First-principles data

Q: What does r2SCAN give for Ni6PdIr2Fe3 in Pmm2, #25 (-1.2% biaxial strain in the (001) plane)?
A: The density of states N(E) averaged over approximately EF ± 0.4 eV is 0.690 states/eV per atom, the spin polarization near the Fermi level is -28.37 % and the maximum local spin moment is 3.202 μ_B.

Q: What does HSE06 give for Pt2VTiSe8 in P2/m, #10?
A: The density of states N(E) averaged over approximately EF ± 0.4 eV is 0.241 states/eV per atom, the spin polarization near the Fermi level is 29.04 % and the maximum local spin moment is 1.783 μ_B.

Task: estimate the r2SCAN result for MnBa2Se4 in I4/mmm, #139 (remark: not the ground state).
Answer: density of states N(E) averaged over approximately EF ± 0.4 eV 0.686 states/eV per atom and maximum local spin moment 3.471 μ_B

Task: estimate the vdW-DF2 result for Cr3MnSe8 in R-3m (-4.5% biaxial strain in the (0001) plane).
Answer: density of states N(E) averaged over approximately EF ± 0.4 eV 0.533 states/eV per atom, spin polarization near the Fermi level 63.33 % and maximum local spin moment 2.839 μ_B

Task: estimate the r2SCAN+rVV10 result for Al8Ga4PtNiLa2 in I4/mmm, #139.
Answer: density of states N(E) averaged over approximately EF ± 0.4 eV 0.202 states/eV per atom

Q: What does r2SCAN give for Cu2AgCo9 in P-1, #2 (P-1 order with 67% unlike pairs)?
A: The density of states N(E) averaged over approximately EF ± 0.4 eV is 0.799 states/eV per atom, the spin polarization near the Fermi level is -68.36 % and the maximum local spin moment is 1.991 μ_B.

Task: estimate the r2SCAN+rVV10 result for In6Pd2Ni2Ca in Amm2, #38.
Answer: density of states N(E) averaged over approximately EF ± 0.4 eV 0.401 states/eV per atom

Q: What does LDA give for SnV2O6 in P-31m, #162 (no spin)?
A: The density of states N(E) averaged over approximately EF ± 0.4 eV is 0.650 states/eV per atom.

Task: estimate the HSE06 result for PbY6Ge3Si4 in P1, #1.
Answer: density of states N(E) averaged over approximately EF ± 0.4 eV 0.329 states/eV per atom

Task: estimate the r2SCAN+D3(BJ)-ATM result for LaCu3O4 in Pm-3n (at 8 GPa).
Answer: density of states N(E) averaged over approximately EF ± 0.4 eV 0.389 states/eV per atom

Q: What does r2SCAN give for Ni2Co5Si2Ge2 in P3m1, #156?
A: The density of states N(E) averaged over approximately EF ± 0.4 eV is 0.623 states/eV per atom, the spin polarization near the Fermi level is -25.45 % and the maximum local spin moment is 1.554 μ_B.

Q: What does OFR2 give for Ga2Ca5P4 in Cmce, #64?
A: The density of states N(E) averaged over approximately EF ± 0.4 eV is 0.197 states/eV per atom.

Task: estimate the HSE06 result for Sn2Pd5Ag5 in Pmmm, #47.
Answer: density of states N(E) averaged over approximately EF ± 0.4 eV 0.231 states/eV per atom

Task: estimate the r2SCAN result for Ni5CuAg2Ru4 in Cm, #8 (Cm order with 44% unlike pairs).
Answer: density of states N(E) averaged over approximately EF ± 0.4 eV 0.781 states/eV per atom, spin polarization near the Fermi level -23.34 % and maximum local spin moment 1.738 μ_B

In the lab, unstrained Rh2USi2 (ThCr2Si2 type, I4/mmm) shows an ordered moment of 1.95 μB (for U).
Q: What does PBEsol give for Rh2USi2 in I4/mmm, #139 (+3.6% biaxial strain in the (110) plane, other dimensions held)?
A: The density of states N(E) averaged over approximately EF ± 0.4 eV is 1.586 states/eV per atom, the maximum local spin moment is 1.900 μ_B, the strain energy is 54.57 meV per atom and the mean in-plane stress (negative in compression) is 13.69 GPa.

Task: estimate the LDA result for Ni3CoV4Si4 in Pmm2, #25 (at 8 GPa).
Answer: density of states N(E) averaged over approximately EF ± 0.4 eV 0.633 states/eV per atom

Task: estimate the LDA result for C26H12Br4GaS14 in P2_1/m, #11 (-1.6% biaxial strain in the (001) plane).
Answer: density of states N(E) averaged over approximately EF ± 0.4 eV 0.052 states/eV per atom

Q: What does optB88-vdW give for MoTaSi2C4 in P3m1, #156 (P3m1 order with 10% unlike pairs)?
A: The density of states N(E) averaged over approximately EF ± 0.4 eV is 0.382 states/eV per atom.

Q: What does HSE06 give for Fe2Ba3GeO9 in P-3m1, #164 (on the lattice of Ba3Fe2SnO9)?
A: The density of states N(E) averaged over approximately EF ± 0.4 eV is 0.251 states/eV per atom, the spin polarization near the Fermi level is 9.62 % and the maximum local spin moment is 3.829 μ_B.

Q: What does LAK give for TaVSi6C8 in Pm (-1.5% uniaxial strain along [100])?
A: The density of states N(E) averaged over approximately EF ± 0.4 eV is 0.171 states/eV per atom, the spin polarization near the Fermi level is 10.14 % and the maximum local spin moment is 0.878 μ_B.

Q: What does LDA give for Co3V in P6_3/mmc, #194 (-3% biaxial strain in the (10-10) plane)?
A: The density of states N(E) averaged over approximately EF ± 0.4 eV is 1.015 states/eV per atom.

Q: What does r2SCAN give for Ni6Co2FeMn3 in Pmm2, #25 (+2% biaxial strain in the (001) plane) (remark: doubtful: it relaxed to a cell whose proportions differ from the given one's by over 8%)?
A: The density of states N(E) averaged over approximately EF ± 0.4 eV is 0.571 states/eV per atom, the spin polarization near the Fermi level is -49.31 %, the maximum local spin moment is 3.688 μ_B, the strain energy is 9.204 meV per atom and the mean in-plane stress (negative in compression) is 6.251 GPa.

Task: estimate the r2SCAN-L result for Sn3TlY12 in P4/mmm, #123.
Answer: density of states N(E) averaged over approximately EF ± 0.4 eV 1.350 states/eV per atom

Task: estimate the PBEsol result for NiPd2CoSi4 in Pm, #6.
Answer: density of states N(E) averaged over approximately EF ± 0.4 eV 0.284 states/eV per atom